First-principles data

1. amorphous In-Zn oxide (In:Zn = 5:1), In atom (bonded to 5 O; 3.10 Å from the defect) at interstitial H (charge +1; as a hydroxyl; nearest metals In at 2.6 Å, In at 2.7 Å, In at 2.7 Å, In at 2.8 Å and In at 2.8 Å): HSE06 on r²SCAN geometries (remark: such values missed their lab check, which had only other elements; a learned potential made the glass) C_Q (e²qQ/h) of ¹¹⁵In 227 MHz
2. amorphous In-Zn oxide (In:Zn = 2:1), In atom (neighbours O at 2.07, 2.12, 2.15 and 2.18 Å; H at 1.84 Å; nearest metal Zn at 3.23 Å; 1.84 Å from the defect) at an O vacancy holding two H (charge 0; as two H on metals; the missing O was bonded to 3 In and 1 Zn; nearest metals In at 2.0 Å, In at 2.1 Å, In at 2.4 Å, Zn at 2.7 Å and In at 3.3 Å): DFT-r2SCAN (remark: such values missed their lab check, which had only other elements; a learned potential made the glass) C_Q (e²qQ/h) of ¹¹⁵In -65 MHz, η (EFG) 0.55
3. amorphous ternary oxide containing indium and gallium in a mole ratio of 2 to 1, In atom (bonded to 5 O at 2.05 to 2.34 Å), quenched structure 4, no defects: r²SCAN with semicore states (remark: such values missed their lab check, which had only other elements; a learned potential made the glass) C_Q (e²qQ/h) of ¹¹⁵In -363 MHz